{"compound": "FePd6Ir", "space_group": "No. 123", "method": "PBEsol+DMFT", "largest lasting moment of a d shell in the paramagnet [μB]": 2.963, "largest instantaneous moment of a d shell [μB]": 3.072}
{"compound": "ordered W0.25Mo0.75O2", "space_group": "No. 71", "system": "with the lattice vectors of WTi3O8", "method": "PBEsol+DMFT", "largest lasting moment of a d shell in the paramagnet [μB]": 0.773, "largest instantaneous moment of a d shell [μB]": 1.806, "mass enhancement of the quasiparticles": 1.643}
{"compound": "BaVSe3", "space_group": "No. 221", "method": "PBEsol+DMFT", "largest lasting moment of a d shell in the paramagnet [μB]": 1.248, "largest instantaneous moment of a d shell [μB]": 2.156, "mass enhancement of the quasiparticles": 1.761}
{"compound": "MgTiFe4", "space_group": "No. 216", "system": "+0.5% [111] uniaxial strain", "method": "PBEsol+DMFT", "largest lasting moment of a d shell in the paramagnet [μB]": 0.905, "largest instantaneous moment of a d shell [μB]": 1.962, "mass enhancement of the quasiparticles": 2.242}
{"compound": "Ti9Cd3CN2", "space_group": "No. 164", "method": "PBEsol+DMFT", "largest lasting moment of a d shell in the paramagnet [μB]": 0.237, "largest instantaneous moment of a d shell [μB]": 1.645, "mass enhancement of the quasiparticles": 1.326}
{"compound": "Mn23C6", "space_group": "No. 225", "system": "1.5 GPa", "method": "PBEsol+DMFT", "largest lasting moment of a d shell in the paramagnet [μB]": 1.077, "largest instantaneous moment of a d shell [μB]": 2.294, "mass enhancement of the quasiparticles": 1.703}
{"compound": "Ta6PdPt", "space_group": "No. 200", "system": "uniaxially strained by +1.6% along [111], zero transverse strain", "method": "PBEsol+DMFT", "largest lasting moment of a d shell in the paramagnet [μB]": 0.021, "largest instantaneous moment of a d shell [μB]": 0.885, "mass enhancement of the quasiparticles": 1.004}
{"compound": "Fe3Ni", "space_group": "No. 10", "system": "uniaxially strained by +2% along [100], zero transverse strain", "method": "PBEsol+DMFT", "largest lasting moment of a d shell in the paramagnet [μB]": 1.965, "largest instantaneous moment of a d shell [μB]": 2.441}
{"compound": "NiSeTe", "space_group": "No. 198", "method": "PBEsol+DMFT", "largest lasting moment of a d shell in the paramagnet [μB]": 0.115, "largest instantaneous moment of a d shell [μB]": 0.981, "mass enhancement of the quasiparticles": 1.240}
{"compound": "Nb2RuIrO8", "space_group": "No. 44", "method": "PBEsol+DMFT", "largest lasting moment of a d shell in the paramagnet [μB]": 0.805, "largest instantaneous moment of a d shell [μB]": 1.420}
{"compound": "Co4PdCu", "space_group": "No. 174", "system": "+1.6% [11-20] uniaxial strain", "method": "PBEsol+DMFT", "largest lasting moment of a d shell in the paramagnet [μB]": 1.172, "largest instantaneous moment of a d shell [μB]": 1.716, "mass enhancement of the quasiparticles": 3.072}
{"compound": "BaSrCaFeO6", "space_group": "No. 129", "method": "PBEsol+DMFT", "largest lasting moment of a d shell in the paramagnet [μB]": 2.669, "largest instantaneous moment of a d shell [μB]": 2.968}
{"compound": "cobalt mononitride (CoN)", "space_group": "No. 187", "method": "PBEsol+DMFT", "largest lasting moment of a d shell in the paramagnet [μB]": 0.454, "largest instantaneous moment of a d shell [μB]": 1.669, "mass enhancement of the quasiparticles": 1.724}
{"compound": "Co7Ir", "space_group": "No. 187", "method": "PBEsol+DMFT", "largest lasting moment of a d shell in the paramagnet [μB]": 0.921, "largest instantaneous moment of a d shell [μB]": 1.669, "mass enhancement of the quasiparticles": 2.078}
{"compound": "RuNi3Cu4", "space_group": "No. 35", "method": "PBEsol+DMFT", "largest lasting moment of a d shell in the paramagnet [μB]": 0.448, "largest instantaneous moment of a d shell [μB]": 1.529, "mass enhancement of the quasiparticles": 1.807}
{"compound": "Fe6SiC2F6", "space_group": "P-31m", "system": "on the lattice of Ti6SiC2F6", "method": "PBEsol+DMFT", "largest lasting moment of a d shell in the paramagnet [μB]": 3.151, "largest instantaneous moment of a d shell [μB]": 3.329}
{"compound": "ordered ScNb3As0.5P1.5", "space_group": "No. 38", "method": "PBEsol+DMFT", "largest lasting moment of a d shell in the paramagnet [μB]": 0.109, "largest instantaneous moment of a d shell [μB]": 1.733, "mass enhancement of the quasiparticles": 1.079}
{"compound": "BaLaMnO4", "space_group": "No. 107", "method": "PBEsol+DMFT", "largest lasting moment of a d shell in the paramagnet [μB]": 3.879, "largest instantaneous moment of a d shell [μB]": 3.978}
{"compound": "Sr3MnN3", "space_group": "No. 63", "method": "PBEsol+DMFT", "largest lasting moment of a d shell in the paramagnet [μB]": 2.064, "largest instantaneous moment of a d shell [μB]": 2.504}
{"compound": "NbIr2Co", "space_group": "No. 63", "method": "PBEsol+DMFT", "largest lasting moment of a d shell in the paramagnet [μB]": 0.179, "largest instantaneous moment of a d shell [μB]": 1.706, "mass enhancement of the quasiparticles": 1.190}
{"compound": "cubic perovskite SrNbO3", "space_group": "No. 221", "method": "PBEsol+DMFT", "largest lasting moment of a d shell in the paramagnet [μB]": 0.157, "largest instantaneous moment of a d shell [μB]": 1.493, "mass enhancement of the quasiparticles": 1.218}
{"compound": "CoAg4Ni3", "space_group": "No. 6", "method": "PBEsol+DMFT", "largest lasting moment of a d shell in the paramagnet [μB]": 1.531, "largest instantaneous moment of a d shell [μB]": 1.801}
{"compound": "BiNiO3", "space_group": "Imma", "method": "PBEsol+DMFT", "largest lasting moment of a d shell in the paramagnet [μB]": 0.643, "largest instantaneous moment of a d shell [μB]": 1.386, "mass enhancement of the quasiparticles": 2.652}
{"compound": "L12 NbRu3", "space_group": "No. 221", "system": "uniaxially strained by +2.4% along [110], zero transverse strain", "method": "PBEsol+DMFT", "largest lasting moment of a d shell in the paramagnet [μB]": 0.176, "largest instantaneous moment of a d shell [μB]": 1.706, "mass enhancement of the quasiparticles": 1.227}